Calculated properties

## monoclinic HfO2 (space group P2_1/c), Hg_Hf defect, charge -3, spin 1/2, about C1 symmetry, nucleus: O with 3 Hf at 2.09 to 2.14 Å, 2.59 Å from the atom with the most spin
HSE06 results
remark: this charge is never the stable one
isotropic ¹⁷O hyperfine coupling a: -47.0 MHz
axial ¹⁷O hyperfine coupling b (A∥ = a + 2b): -5.63 MHz
quadrupole coupling eQVzz/h of ¹⁷O: 1.80 MHz
field-gradient asymmetry η: 0.45
net spin on the atom (in its Voronoi cell): 0.052 electrons
net s spin on the atom (in its PAW sphere): 0.005 electrons

## baddeleyite (ZrO2), Ag_Zr defect, charge +2, spin 1/2, about C1 symmetry, nucleus: O with 4 Zr at 2.16 to 2.28 Å, 2.54 Å from the atom with the most spin
r2SCAN on HSE06 geometries results
remark: a lower, rearranged state exists; in a test radical the isotropic part was over 25% off the all-electron value
isotropic ¹⁷O hyperfine coupling a: -7.66 MHz
axial ¹⁷O hyperfine coupling b (A∥ = a + 2b): -6.01 MHz